With r2SCAN, we obtain for SnInYLa (Amm2, #38) an absorption of a small sphere in water (400 to 700 nm) of 15 μm²/μm³ and an absorption of a small sphere in water (700 to 1350 nm) of 5.4 μm²/μm³.

Calculations on ZnKCs2F6 (Fm-3m, #225) with r2SCAN yield an absorption of a small sphere in water (400 to 700 nm) of 11 μm²/μm³ and an absorption of a small sphere in water (700 to 1350 nm) of 3.3 μm²/μm³.

Calculations on Sn5GaMg6 (P2/m, #10) with r2SCAN yield an absorption of a small sphere in water (400 to 700 nm) of 9.7 μm²/μm³ and an absorption of a small sphere in water (700 to 1350 nm) of 3.3 μm²/μm³.

With r2SCAN, we obtain for Al9Ca2Sr (R-3m, #166) an absorption of a small sphere in water (400 to 700 nm) of 12 μm²/μm³ and an absorption of a small sphere in water (700 to 1350 nm) of 3.5 μm²/μm³.

Calculations on Ni9Ti2Zr (R-3m, #166) with r2SCAN yield an absorption of a small sphere in water (400 to 700 nm) of 8.5 μm²/μm³ and an absorption of a small sphere in water (700 to 1350 nm) of 2.2 μm²/μm³.

With r2SCAN, we obtain for RuCoLa6 (R-3, #148) an absorption of a small sphere in water (400 to 700 nm) of 16 μm²/μm³ and an absorption of a small sphere in water (700 to 1350 nm) of 4.7 μm²/μm³.

Calculations on WRh5Ir4 (P1) with r2SCAN yield an absorption of a small sphere in water (400 to 700 nm) of 7.1 μm²/μm³ and an absorption of a small sphere in water (700 to 1350 nm) of 1.9 μm²/μm³.

With r2SCAN, we obtain for Ir2Li6Ge (R-3m, #166) an absorption of a small sphere in water (400 to 700 nm) of 15 μm²/μm³ and an absorption of a small sphere in water (700 to 1350 nm) of 3.6 μm²/μm³.

With r2SCAN, we obtain for Ta3B2As (P63/mmc) an absorption of a small sphere in water (400 to 700 nm) of 11 μm²/μm³ and an absorption of a small sphere in water (700 to 1350 nm) of 4.7 μm²/μm³.

With r²SCAN+rVV10, we obtain for BiAu2Ba2 (Immm, #71) an absorption of a small sphere in water (400 to 700 nm) of 20 μm²/μm³ and an absorption of a small sphere in water (700 to 1350 nm) of 5.9 μm²/μm³.

With r2SCAN, we obtain for YPdCu (P-6m2) an absorption of a small sphere in water (400 to 700 nm) of 18 μm²/μm³ and an absorption of a small sphere in water (700 to 1350 nm) of 6.5 μm²/μm³.

With r2SCAN, we obtain for Sc6SnP2Se3 (C2/m) an absorption of a small sphere in water (400 to 700 nm) of 17 μm²/μm³ and an absorption of a small sphere in water (700 to 1350 nm) of 9.3 μm²/μm³.

Calculations on USnN (P4/nmm) with r2SCAN yield an absorption of a small sphere in water (400 to 700 nm) of 17 μm²/μm³ and an absorption of a small sphere in water (700 to 1350 nm) of 4.8 μm²/μm³.

Calculations on SnAlAg4 (P4/mmm, #123) with r2SCAN yield an absorption of a small sphere in water (400 to 700 nm) of 12 μm²/μm³ and an absorption of a small sphere in water (700 to 1350 nm) of 2.6 μm²/μm³.

With r2SCAN, we obtain for ZnRh2Sc (P4/mmm, #123) an absorption of a small sphere in water (400 to 700 nm) of 13 μm²/μm³ and an absorption of a small sphere in water (700 to 1350 nm) of 6.8 μm²/μm³.

Calculations on InPd5LaP2 (P4/mmm, #123) with r2SCAN yield an absorption of a small sphere in water (400 to 700 nm) of 21 μm²/μm³ and an absorption of a small sphere in water (700 to 1350 nm) of 5.7 μm²/μm³.

With r2SCAN, we obtain for Ir5MoMg2B2 (P4/mbm, #127) an absorption of a small sphere in water (400 to 700 nm) of 9.4 μm²/μm³ and an absorption of a small sphere in water (700 to 1350 nm) of 4.2 μm²/μm³.

Calculations on Cu2Ca (Imma, #74) with r2SCAN yield an absorption of a small sphere in water (400 to 700 nm) of 25 μm²/μm³ and an absorption of a small sphere in water (700 to 1350 nm) of 5.7 μm²/μm³.

Calculations on GaAgMgLa (F-43m, #216) with r2SCAN yield an absorption of a small sphere in water (400 to 700 nm) of 17 μm²/μm³ and an absorption of a small sphere in water (700 to 1350 nm) of 4.1 μm²/μm³.

With r2SCAN, we obtain for Ir4ZnB3 (Pmmm) an absorption of a small sphere in water (400 to 700 nm) of 13 μm²/μm³ and an absorption of a small sphere in water (700 to 1350 nm) of 8.1 μm²/μm³.

With r2SCAN, we obtain for Ga11NiLa (C2/m, #12) an absorption of a small sphere in water (400 to 700 nm) of 7.3 μm²/μm³ and an absorption of a small sphere in water (700 to 1350 nm) of 2.0 μm²/μm³.

With r2SCAN, we obtain for Au2Pd8Ge (C2/m, #12) an absorption of a small sphere in water (400 to 700 nm) of 18 μm²/μm³ and an absorption of a small sphere in water (700 to 1350 nm) of 3.9 μm²/μm³.

Calculations on NbSc2C2 (C2/c, #15) with r2SCAN yield an absorption of a small sphere in water (400 to 700 nm) of 16 μm²/μm³ and an absorption of a small sphere in water (700 to 1350 nm) of 8.4 μm²/μm³.

Calculations on LaAg2SnGe (I4mm) with r2SCAN yield an absorption of a small sphere in water (400 to 700 nm) of 15 μm²/μm³ and an absorption of a small sphere in water (700 to 1350 nm) of 6.9 μm²/μm³.